Calculated properties

HSE03 run on Sc4AlN5 (space group Immm) finished: computed bandgap energy = 1.07 eV
r²SCAN run on germanium monosulfide, two-dimensional (2D) nanosheet finished: direction-averaged hole mass mh (harmonic mean) = 0.636 mₑ
PBE run on CaMgNCl (space group I-4m2) finished: computed bandgap energy = 1.30 eV
PBEsol run on InAlO₃ (space group C2/m) finished: heat of formation = -2.29 eV/atom
PBE run on YScInN₃ (space group P3m1), under biaxial strain of -3% in the (0001) plane finished: static dielectric constant = 43.5
PBEsol run on AlTaO4 (space group I-4m2) finished: calculated density = 6.556 g/cc, mean nearest-neighbour distance = 1.935 Å, a-axis length = 3.810 Å, length of lattice vector c = 9.491 Å, mean Al-site bond distance (CN = 4) = 1.932 Å; vs measured: AlTaO4 (alumotantite, Pbcn): density = 7.47 g/cm³
MACE-MPA-0 (machine-learned potential) run on HfNb₅N₆ (space group C2/m), uniaxially strained by -1.2% along [100] finished: V/N = 11.2 Å³ per atom
PBE run on Bi2Al4O9 (space group Pbam), +2% biaxial strain in the (001) plane, other dimensions held (remark: doubtful) finished: direction-averaged hole mass mh (harmonic mean) = 2.350 mₑ